{"formula": "UNi4In", "sg": "F-43m", "xc": "PBEsol", "net moment [μB per atom]": 0.0}
{"formula": "CsScMnI₆", "sg": "P312, trigonal", "case": "+3% (0001) biaxial strain, out-of-plane dimension fixed", "xc": "B1WC", "net moment [μB per atom]": 0.6}
{"formula": "Mn₃Co₁₃", "sg": "Cmm2, orthorhombic", "xc": "PBEsol", "remark": "doubtful", "net moment [μB per atom]": 0.8}
{"formula": "Ni₃Fe", "sg": "I4/mmm, tetragonal", "xc": "PBEsol", "net moment [μB per atom]": 1.1, "lab value": "Ni3Fe (Cu3Au type, Pm-3m): saturation moment per atom = 1.2 μB (0 K, ordered state)"}